Formula, Space group, Theory, Remark, Result
Ba₂Ca₂Ag₄AsP₃, "Cm, monoclinic", r²SCAN, -, Γ-point frequency of the computational cell's topmost phonon branch 276.9 cm-1; mixing energy relative to BaCaAg₂As₂ and BaCaAg₂P₂ in the P3̄m1 structure 1.991 meV atom⁻¹
YRuCu, "Imma, orthorhombic", PBEsol, without LO-TO splitting, highest optical phonon frequency at Γ 266 cm-1
BaSr₃Cu₄Sb₄, "C2/m, monoclinic", rev-vdW-DF2, doubtful: it includes the strain energy of another functional's geometry, heat of formation -0.68 eV per atom
ScTiB₄, "Immm, orthorhombic", r²SCAN, -, dimensionless electron–phonon coupling λel-ph 0.236; mean free path of electrons at room temperature 17.93 nm